DFT results

Compound, Symmetry, Case, Functional, Remark, Result
Pb3CdS4, Pmmm, "ε_biax = +2% in the (001) plane, all other strains zero", DFT-PBE, -, E_strained − E_unstrained 7.306 meV atom⁻¹; ⟨σ_∥⟩ (tension positive) 2.347 GPa
ordered Sn0.125Ge0.125Si0.75, Cm, "biaxial ε_∥ = -0.8%, (010) plane", DFT-PBE, -, E_strained − E_unstrained 1.616 meV atom⁻¹; ⟨σ_∥⟩ (tension positive) -1.399 GPa
KNaF2, R-3m, +4.5% shear strain between [11-20] and [0001], CHGNet 0.3.0 (machine-learned potential), -, E_strained − E_unstrained 1.949 meV atom⁻¹; σ_shear 0.897 GPa
WSe2 (tungsten(IV) selenide), -, "nanosheet, ε_biax = +2% in plane", DFT-PBEsol, -, E_strained − E_unstrained 11.20 meV atom⁻¹; average in-plane stress (tensile positive) 2.829 N/m
CoCu, P-6m2, +0.75% biaxial strain in the (10-10) plane, MACE-MPA-0 (machine-learned potential), -, E_strained − E_unstrained 0.911 meV atom⁻¹; ⟨σ_∥⟩ (tension positive) 1.678 GPa
CuAu-ordered GaSb0.5As0.5, -, "ε_biax = +2.25% in the (100) plane, all other strains zero", PET-OMAD-S+D3(BJ) (machine-learned potential), -, E_strained − E_unstrained 10.78 meV atom⁻¹; ⟨σ_∥⟩ (tension positive) 2.929 GPa
10H-carborundum, P3m1, +2% axial strain along [0001] at fixed cross-section, SevenNet-0 (machine-learned potential), -, E_strained − E_unstrained 5.383 meV atom⁻¹; axial stress under uniaxial loading (tensile positive) 8.109 GPa
LiZnC12, P6/mmm, "biaxial ε_∥ = +0.8%, (11-20) plane", MACE-MPA-0 (machine-learned potential), doubtful: it relaxed to a cell whose proportions differ from the given one's by over 8%, E_strained − E_unstrained 1.613 meV atom⁻¹; ⟨σ_∥⟩ (tension positive) 2.669 GPa
GeSi2O6, C2, -1% axial strain in the [001] direction, DFT-PBE, -, E_strained − E_unstrained 0.386 meV atom⁻¹; axial stress under uniaxial loading (tensile positive) -0.868 GPa
ordered K0.5Na0.5BiHf2O6, Pmm2, "biaxial ε_∥ = +0.5%, (100) plane", SevenNet-l3i5 (machine-learned potential), -, E_strained − E_unstrained 0.531 meV atom⁻¹; ⟨σ_∥⟩ (tension positive) 1.181 GPa
ordered CdSe0.25S0.25Te0.5, Pm, "biaxial ε_∥ = +1.2%, (001) plane", DFT (r2SCAN), -, E_strained − E_unstrained 1.569 meV atom⁻¹; ⟨σ_∥⟩ (tension positive) 0.793 GPa
Ti2Si3C5, P3m1, +1% axial strain along [0001] at fixed cross-section, hybrid DFT (HSE06), doubtful: it includes the strain energy of another functional's geometry, E_strained − E_unstrained 1.624 meV atom⁻¹